Calculated properties

Crystal  Space group  Method  Remark  Total magnetic moment per atom [Bohr magnetons per atom]
CeThTi6O16  Cm  r2SCAN  -  0.00
YPaO4  I41/amd  r2SCAN  -  0.00
CsSc2SbTe2  P-3m1  r2SCAN  -  0.00
Fe4Ni5  C2/m  r2SCAN  -  1.69
Ca5Mg4(AsO4)6  I4122  r2SCAN  -  0.00
TbAuZnAs2  P3m1  r2SCAN  4f moments left out  0.00
MgHfPd2Cd  C2/m  r2SCAN  -  0.00
HgAlSiO4(OH)  Pnma  r2SCAN  -  0.00
lead selenide (PbSe)  Cmcm  optB86b-vdW  -  0.00
TiWO5  P4/n  r²SCAN+U+rVV10  -  0.00
LiBa3Cu2Se2SF3  Pmmn  HSE06  -  0.00
Ba2SrAs2S6  Cc  optB86b-vdW  -  0.00
Ca3SnO  P63/mmc  r2SCAN  -  0.00
Gd3ZnO  Pm-3m  r²SCAN+rVV10  -  0.00
Gd2Te2Se  R-3m  r2SCAN  -  0.00
ordered TiGe0.25Si1.75  I212121  r2SCAN  -  0.00
Fe7Ni16B6  I4/mmm  r2SCAN  -  0.89
Cs6Sc8O15  C2/m  r²SCAN+rVV10  -  0.00
WSbAsSe2  Pca21  HSE06+D3  -  0.00
tungsten dinitride (WN2)  Fd-3m  r2SCAN  -  0.00
cesium hafnium iodide (Cs2HfI6)  Fm-3m  HSE06+D3  -  0.00
La2PtN2  I4/mmm  r²SCAN+rVV10  -  0.00
Zr3AsSe  Pnma  r2SCAN  -  0.00
BaHf12P15  P-62m  r2SCAN  -  0.00
Sr3P2O  R-3c  r2SCAN  -  0.00
La5Zn3P3O5Br2  R-3m  r²SCAN+rVV10  -  0.00
Rb2Na4Ba6Sr3Te12  P-3m1  vdW-DF-cx  -  0.00
Cs2CoAl4Si2  I4/mmm  r²SCAN+rVV10  -  0.00
Tc3C2  P-6m2  r2SCAN  -  0.00
TlAuS2  Pmna  r2SCAN  -  0.00
Mg2AlB5  R-3m  r2SCAN  -  0.00
cesium niobate (CsNbO3)  P4mm  r²SCAN+rVV10  -  0.00